Simulation summary

CoPS [P2$_1$/c], (010)-oriented surface, 13.4 Å slab
functional: DFT (PBEsol)
vacuum work function: 4.9 eV

BaPt$_2$In [P6$_3$/mmc], (10$\bar{1}$0)-oriented surface, 12.0 Å slab
functional: r2SCAN meta-GGA
vacuum work function: 3.5 eV

Sc$_2$Zn$_2$Sn, (100) surface slab, ca. 10 Å thick, in the ordered crystal's own setting, outermost Sc sites occupied by Lu
functional: r2SCAN meta-GGA
vacuum work function: 3.5 eV

NiCu$_4$Al$_2$ [R3m], (11$\bar{2}$0)-oriented surface, 4.0 Å slab
functional: EV93
vacuum work function: 4.1 eV

Sr$_2$Ca [I4/mmm], (110)-oriented surface, 14.5 Å slab
functional: HSE06 hybrid DFT
vacuum work function: 2.6 eV

MgIr$_4$, (110) surface slab, thickness ≈ 13 Å, indexed as {210} in the underlying cubic cell, Pt substituted for the outermost Ir
functional: DFT (PBEsol)
vacuum work function: 5.3 eV

CaBSi [P$\bar{6}$m2], (11$\bar{2}$0)-oriented surface, 10.6 Å slab
functional: r2SCAN meta-GGA
vacuum work function: 3.4 eV

Hf$_2$ZnC [P6$_3$/mmc], (10$\bar{1}$0)-oriented surface, 14.0 Å slab
functional: r2SCAN+SOC
vacuum work function: 3.9 eV

FeCoAl$_2$ [Fm$\bar{3}$m], (110)-oriented surface, 10.0 Å slab
functional: r2SCAN meta-GGA
remark: doubtful
vacuum work function: 4.7 eV

Y$_6$ZnSe$_5$ [C2/m], (010)-oriented surface, 18.2 Å slab
functional: r2SCAN+SOC
vacuum work function: 2.6 eV

TaNbVW, (110) surface slab, roughly 11 Å in thickness, outermost Nb sites occupied by Mo
functional: DFT (PBEsol)
vacuum work function: 4.7 eV

YTi$_6$Sn$_4$ [R$\bar{3}$m], (10$\bar{1}$1)-oriented surface, 14.5 Å slab
functional: HSE06 hybrid DFT
vacuum work function: 3.8 eV